| formula | symmetry | method | result |
|---|---|---|---|
| V6Mn5Ir | Immm | r2SCAN meta-GGA | states at Fermi level with spin-orbit coupling 0.53 per eV per atom; cohesive energy with spin-orbit coupling 4.48 eV/atom |
| tetragonal LaSnOS$_2$ | P4/nmm | r2SCAN meta-GGA | bulk modulus 61 GPa |
| C13H24OS2 | P21 | r²SCAN+rVV10 | electrons per atom (filled shells, S 3p) 3.4; band centre from the valence band top (filled shells, S 3p) -3.16 eV |
| Tl2PbCr2O8 | R-3m | r2SCAN meta-GGA | elastic constant (C11) 54.4 GPa; elastic constant (C12) 40.9 GPa; elastic constant (C13) 26.7 GPa; elastic constant (C33) 58.9 GPa; elastic constant (C44) 11.3 GPa; elastic constant (C14) 2.6 GPa |
| cubic Cu$_7$Ag | Fm-3m | r2SCAN meta-GGA | mean Bader basin volume (Cu) 11.9 Å³; mean Bader basin volume (Ag) 14.9 Å³ |
| tetragonal Sc$_2$Au$_2$Al | P4/mbm | r2SCAN meta-GGA | states at the Fermi level per eV per atom of its element (Sc 3d) 0.90; states at the Fermi level per eV per atom of its element (Au 5d) 0.074; states at the Fermi level per eV per atom of its element (Al 3p) 0.42 |
| tetragonal TaNb$_4$W$_4$ | I4/mmm | r2SCAN meta-GGA | unscreened plasma energy of free electrons 6.34 eV; least unscreened plasma energy over polarisations 5.75 eV; lowest plasmon 14.52 eV; plasmonic quality −ε1/ε2 at 633 nm 0.07; sunlight absorbed by an opaque piece 34 %; daylight through a 10 nm film 19 % |
| orthorhombic MgNi$_6$In$_5$ | Immm | r2SCAN meta-GGA | wavelength (dip in reflectance) 430 nm; reflectance (dip in reflectance) 32 % |
| Ni2Zn2Al | Imma | r2SCAN meta-GGA | elastic constant (C11) 272 GPa; elastic constant (C12) 92.6 GPa; elastic constant (C13) 28.7 GPa; elastic constant (C22) 220 GPa; elastic constant (C23) 45.6 GPa; elastic constant (C33) 180 GPa |
| monoclinic Ag$_2$PbTiF$_8$ | P2/m | HSE06 hybrid DFT | calculated least direct gap 3.61 eV; calculated band gap with spin-orbit coupling 3.45 eV; calculated least direct gap with spin-orbit coupling 3.52 eV |
| monoclinic Ba$_3$Mg$_7$Sn$_4$ | C2/m | r2SCAN meta-GGA | elastic constant (C44) 34.3 GPa; elastic constant (C55) 20.3 GPa; elastic constant (C66) 31.6 GPa; elastic constant (C15) -2.1 GPa; elastic constant (C25) -2.2 GPa; elastic constant (C35) 5.2 GPa |
| hexagonal La$_8$RuIn$_3$ | P6$_3$mc | r2SCAN meta-GGA | formation energy -0.5 eV/atom |
| Cd(SH)₂ | P-1 | r²SCAN+rVV10 | electron mass (at 13° from [1−1−1]) 0.26 m_e; electron mass (at 29° from the normal to the bc plane) 0.28 m_e; electron mass (at 21° from [01−1]) 0.42 m_e |
| triclinic C$_4$H$_{10}$ClNO | P-1 | r²SCAN+rVV10 shifted to the HSE06 gap | refractive index at long wavelengths 1.59; electronic permittivity 2.54; refractive index at 589 nm 1.61; birefringence at long wavelengths 0.029; birefringence at 589 nm 0.030; Abbe number 62 |
| La2MnPd3Ge4 | P-4m2 | r2SCAN meta-GGA | states at the Fermi level per eV per atom of its element (La 5d) 0.49; states at the Fermi level per eV per atom of its element (La 4f) 0.084; states at the Fermi level per eV per atom of its element (Mn 3d) 0.42; states at the Fermi level per eV per atom of its element (Pd 4d) 0.24; states at the Fermi level per eV per atom of its element (Ge 4s) 0.047; states at the Fermi level per eV per atom of its element (Ge 4p) 0.36 |
| cubic Y$_4$Rh$_7$As$_6$ | Im-3m | r2SCAN meta-GGA | states at the Fermi level per eV per atom of its element (Y 4d) 0.26; states at the Fermi level per eV per atom of its element (Rh 4d) 0.56; states at the Fermi level per eV per atom of its element (As 4s) 0.046; states at the Fermi level per eV per atom of its element (As 4p) 0.24 |